Computed values

La₆IrO₁₂ (R3̄)
functional: DFT (r2SCAN)
volume per atom: 16 Å^3/atom

Li₃La₃Pd₂PtSi₃ (Imm2), constrained to the Li₃Sc₃Pd₂PtSi₃ lattice
functional: DFT (PBEsol)
remark: doubtful: the gap is so narrow that the bands may be inverted
hole conductivity effective mass (directional harmonic mean): 0.439 m_0

Cs₂UO₄ (cesium uranate) (Cmmm), +3% strain applied along the [100] axis
functional: r2SCAN+SOC
calculated band gap: 1.9 eV

Ca₂ZnO₃ (P3̄m1)
functional: DFT (LDA)
bulk modulus B_0: 150 GPa

TaIr₃Ga₂ (P4/mmm), at 5 GPa
functional: DFT (PBEsol)
volume per atom: 14 Å^3/atom

Ba3Sc2Bi4 (C2/m), +0.75% biaxial strain in the (100) plane
functional: evGW0@r2SCAN
remark: doubtful: the step to a band edge, which was taken from another method's bands, may not hold here
calculated lowest direct band-gap energy E_dir: 1.339 eV

Xe (Im-3m)
functional: DFT (LDA)
CBM effective mass: 0.34 m_0

Sc₄CoAg₃ (P4/mmm), +1.2% strain applied along the [001] axis
functional: EV93
DOS within ~0.2 eV of E_F: 0.817 states/eV per atom
spin polarisation of the electronic states near the Fermi level: 1.88 %
largest local magnetic moment (spin contribution): 0.968 μB

C₁₀Br₈N₂ (P2₁/c), at 2 GPa
functional: r2SCAN+D3(BJ)-ATM
remark: doubtful
hole conductivity effective mass (directional harmonic mean): 2.626 m_0

Na₄UO₅ (I4/m), +2.25% strain applied along the [001] axis
functional: PET-OMat-S (machine-learned potential)
volume per atom: 14 Å^3/atom

Au₇Co (Fm3̄m)
functional: DFT (r2SCAN)
remark: not the ground state
crystal density: 17.54 g/cm^3
average nearest-neighbor distance: 2.887 angstrom
a: 8.166 angstrom
⟨d⟩ from the Au site to its 12 NNs: 2.887 angstrom

CaCuOS (P6₃mc)
functional: MACE-MPA-0 (machine-learned potential)
volume per atom: 17 Å^3/atom

BeHgCuTe3 (Imm2)
functional: DFT (PBEsol)
calculated band gap: 0.0 eV

ZnGaSnBi3 (Imm2)
functional: DFT (r2SCAN)
ΔE_f: 0.0 eV/atom

Nb7Sn (I4/mmm)
functional: rev-vdW-DF2
volume per atom: 19 Å^3/atom

Ta₃Co₄Ge₄ (Immm)
functional: vdW-DF3-opt1
calculated band gap: 0.0 eV

Ni₃Se₂ (trinickel diselenide) (Cmcm), constrained to the Ni₃Te₂ lattice
functional: DFT (r2SCAN)
DOS within ~0.2 eV of E_F: 1.046 states/eV per atom

Hf₅C₄As (Immm)
functional: DFT (PBEsol)
ΔE_f: -0.9 eV/atom

GeZr₃O₈ (P4̄m2)
functional: LAK
CBM effective mass: 0.41 m_0

RuIn₃ (P4₂/mnm)
functional: DFT (r2SCAN)
volume per atom: 23 Å^3/atom

Nb₄Au₃ (P6/mmm)
functional: SCAN+rVV10
calculated band gap: 0.0 eV

Ca2Li2STeF2 (P4mm)
functional: GLLB-SC
hole conductivity effective mass (directional harmonic mean): 0.596 m_0

BiSbTe (Pnma)
functional: DFT (PBEsol)
remark: without LO-TO splitting
highest Γ-point phonon frequency: 161 cm^-1

Cs₂BaTe₂ (Ibam)
functional: hybrid DFT (HSE06)
volume per atom: 59 Å^3/atom